DFT results

| Compound | Space group | System | Method | Result |
|---|---|---|---|---|
| Ag2CuIn4 | C2/m, No. 12 | - | DFT-PBEsol | density of states within about 0.2 eV of the Fermi level 0.369 states/eV per atom |
| Mg2SnGeO6 | C2/m | - | mBJ | calculated band gap 4.44 eV |
| MgYNO | Pca21, No. 29 | - | DSH | calculated band gap 2.29 eV |
| WTi2S2Se4 | P3m1, No. 156 | -3% biaxial strain in the (0001) plane, other dimensions held | r2SCAN+D3(BJ) | mean distance to the nearest neighbour 2.478 Å; shortest distance from W to its first shell of neighbours 2.424 Å; longest distance from W to its first shell of neighbours 2.424 Å |
| ordered ZnGeP0.5As1.5 | P1, No. 1 | - | AM05 | calculated band gap 0.00 eV |
| Lu2Bi4O9 | C2/m, No. 12 | - | DFT-HSE06 | calculated smallest direct gap 1.957 eV |
| ordered Mg0.5Zn1.5BeTe3 | P3m1, No. 156 | - | PBEsol+D3(BJ) | hole mass (harmonic mean over directions) 0.303 m_e |
| ordered In0.75Ga0.25P | Amm2, No. 38 | - | DFT-r2SCAN | hole mass (harmonic mean over directions) 0.190 m_e |